{"compound": "β-Cu₄Ti", "system": "r2SCAN-relaxed structure, b < a < c", "method": "HSE06 + Boltzmann transport with a constant mean free path", "remark": "not checked against measurements", "transverse orbital magnetoresistance Δρ/ρ (averaged over three axes, with field times mean free path at 100 T nm) [%]": 1.7, "transverse orbital magnetoresistance Δρ/ρ (averaged over three axes, with field times mean free path at 1000 T nm) [%]": 45, "longitudinal orbital magnetoresistance Δρ/ρ (averaged over three axes, with field times mean free path at 100 T nm) [%]": 0.93, "longitudinal orbital magnetoresistance Δρ/ρ (averaged over three axes, with field times mean free path at 1000 T nm) [%]": 18}
{"compound": "antiperovskite CdNi₃N", "system": "at the r2SCAN equilibrium geometry", "method": "r²SCAN+SOC + Boltzmann transport with a constant mean free path", "remark": "not checked against measurements", "transverse orbital magnetoresistance Δρ/ρ (averaged over three axes, with field times mean free path at 100 T nm) [%]": 1.0, "transverse orbital magnetoresistance Δρ/ρ (averaged over three axes, with field times mean free path at 1000 T nm) [%]": 28, "longitudinal orbital magnetoresistance Δρ/ρ (averaged over three axes, with field times mean free path at 100 T nm) [%]": 0.36, "longitudinal orbital magnetoresistance Δρ/ρ (averaged over three axes, with field times mean free path at 1000 T nm) [%]": 6.6}
{"compound": "IrSc₂", "space_group": "Fd3̄m", "system": "at the r2SCAN equilibrium geometry", "method": "PBEsol + Boltzmann transport with a constant mean free path", "remark": "not checked against measurements", "transverse orbital magnetoresistance Δρ/ρ (averaged over three axes, with field times mean free path at 100 T nm) [%]": 2.6, "transverse orbital magnetoresistance Δρ/ρ (averaged over three axes, with field times mean free path at 1000 T nm) [%]": 61, "longitudinal orbital magnetoresistance Δρ/ρ (averaged over three axes, with field times mean free path at 100 T nm) [%]": 1.2, "longitudinal orbital magnetoresistance Δρ/ρ (averaged over three axes, with field times mean free path at 1000 T nm) [%]": 17}
{"compound": "Cu₂CaP₂", "space_group": "I4/mmm", "system": "at the r2SCAN equilibrium geometry", "method": "r²SCAN + Boltzmann transport with a constant mean free path", "remark": "not checked against measurements", "transverse orbital magnetoresistance Δρ/ρ (averaged over three axes, with field times mean free path at 100 T nm) [%]": 1.8, "transverse orbital magnetoresistance Δρ/ρ (averaged over three axes, with field times mean free path at 1000 T nm) [%]": 53, "longitudinal orbital magnetoresistance Δρ/ρ (averaged over three axes, with field times mean free path at 100 T nm) [%]": 0.75, "longitudinal orbital magnetoresistance Δρ/ρ (averaged over three axes, with field times mean free path at 1000 T nm) [%]": 9.9}